First-principles data

Formula & Space group & Method & Remark & Undoped Seebeck coefficient (600 K) [μV/K] & Undoped Seebeck coefficient (900 K) [μV/K] \\
\hline
Zn$_2$GeSiAs$_4$ & I$\bar{4}$ & r²SCAN with spin–orbit coupling & The undoped crystal's own electrons and holes change the coefficient by 10 μV/K or more up to 10¹⁸ per cm³ at 900 K, and the second set's often at heavier doping and lower temperature too. Those values hang on the gap, and on giving electrons and holes the same relaxation time. r2SCAN usually makes a gap too narrow. HSE06 gives these bands a gap of 1.34 eV & -284 & -170 \\